1. digallium monoxide (#2): r2SCAN meta-GGA cell volume per atom 16 Å³/atom
2. FeSnAs (#59): r2SCAN+rVV10 cell volume per atom 20 Å³/atom
3. NiAlAsSe (#156): r2SCAN+rVV10 cell volume per atom 19 Å³/atom
4. NdMnAsTe (#59): r2SCAN+rVV10 cell volume per atom 26 Å³/atom
5. VW (#227): r2SCAN meta-GGA cell volume per atom 15 Å³/atom
6. GaAl2BN4 (#4): r2SCAN meta-GGA cell volume per atom 10 Å³/atom
7. SiAs2Se5 (#2): r2SCAN meta-GGA cell volume per atom 29 Å³/atom
8. Sr2ZnTl2Sn (#156): r2SCAN meta-GGA cell volume per atom 29 Å³/atom